Simulation summary

At the transition-state theory on r²SCAN+rVV10 (no better than guessing on published processes) level, the initial uptake of Hf(NO3)4 after the inhibitor (dimethylamino)trimethylsilane (100 Pa; a layer with a one-molecule gap in each cell wherever it stays) on clean W(110) surface versus an a-SiO2 surface with 4.1 OH groups per nm² (precursor pressure at the surface 10 Pa) (remark: this method missed its lab check on sticking probabilities; first steps on ideal surfaces, not a film's selectivity; one patch of a glass that a learned potential made; the slab has a lower form; this approach missed its lab check on selectivity; uptake on SiO2 may be too high; uptake on W(110) may be too high) shows a log10 of the uptake rate ratio of W(110) to SiO2 at 150 °C of 3.3 and a log10 of the uptake rate ratio of W(110) to SiO2 at 250 °C of 2.9.